DFT results

Mg6Pd [Cmcm] by DFT (r2SCAN) -> average volume per atom 21 Å3/atom
ErNiBC [P4/nmm] by DFT (r2SCAN) -> interband part of Im ε(ω) at a photon energy of 0.5 eV 8.0, interband part of Im ε(ω) at a photon energy of 0.75 eV 20, interband part of Im ε(ω) at a photon energy of 1 eV 19, interband part of Im ε(ω) at a photon energy of 1.25 eV 23, interband part of Im ε(ω) at a photon energy of 1.5 eV 22, interband part of Im ε(ω) at a photon energy of 2 eV 20
Ca3Ni4Cu4 [I-43m] by DFT (r2SCAN) -> 3d orbital population per Ni atom (occupied states) 9.0, nickel 3d band centre (filled states only, Fermi level at zero) -1.53 eV, 3d orbital population per Cu atom (occupied states) 9.8, copper 3d band centre (filled states only, Fermi level at zero) -2.74 eV
CoNi4Rh2Ir [P2/m] by DFT (r2SCAN) -> resistivity–mean free path product along the worst axis 10.2 ×10⁻¹⁶ Ω m², spin polarisation of the current 12 %
VCr3Ga2C2 [P3m1] by DFT (r2SCAN) -> bare plasma frequency ωpl 2.26 eV, √⟨v_F²⟩ 1.96 ×10⁵ m/s, product of resistivity and mean free path 21.5 ×10⁻¹⁶ Ω m², ωp,min 0.91 eV, maximum plasma frequency 2.69 eV, resistivity scaling figure of merit ρλ for the best axis 15.5 ×10⁻¹⁶ Ω m²
Cu4InSb [F-43m] by DFT (r2SCAN) -> formation energy per atom 0.1 eV/atom
tantalum pentoxide [C2/m] by GW (G₀W₀@r2SCAN) -> theoretical band gap 4.2 eV; vs measured: Ta2O5 (phase not stated): band gap 3.9 eV
NaInGe2Cl6 [C2/c] by r2SCAN+rVV10 -> formation energy per atom -1.2 eV/atom
Zr2Pt2In [P42/mnm] by DFT (r2SCAN) -> interband part of Im ε(ω) at a photon energy of 3 eV 16, interband part of Im ε(ω) at a photon energy of 5 eV 11
LiSr2RhO6 [Fm-3m] by DFT (r2SCAN) -> Rh–O nearest-neighbor distance 1.91 angstrom, Li–O nearest-neighbor distance 2.01 angstrom, Sr–O nearest-neighbor distance 2.77 angstrom
PbFCl-type EuBrF [P4/nmm], 151Eu Mössbauer spectrum by DFT (r2SCAN) -> chemical isomer shift of europium with respect to EuF3 -14.7 mm/s, Eu quadrupole interaction eQV_zz 6.47 mm/s, principal EFG component Vzz at the Eu site 5.15 ×10²¹ V/m², Eu-site field-gradient asymmetry parameter 0.00
Y2Rh4AlGe3 [P-4m2] by DFT (r2SCAN) -> 4d orbital population per Y atom (occupied states) 1.9, yttrium 4d band centre (filled states only, Fermi level at zero) -2.64 eV, 4d orbital population per Rh atom (occupied states) 8.4, rhodium 4d band centre (filled states only, Fermi level at zero) -2.91 eV, 3p orbital population per Al atom (occupied states) 2.0, aluminum 3p band centre (filled states only, Fermi level at zero) -3.59 eV